SnSi4Ge2C3 (space group Cm) by r2SCAN meta-GGA => mass density 4.530 g cm⁻³, mean nearest-neighbour distance 2.037 Å, unit-cell parameter a 17.88 Å, unit-cell edge length b 3.469 Å, lattice constant c 5.050 Å, lattice angle β of the conventional cell 105.3 deg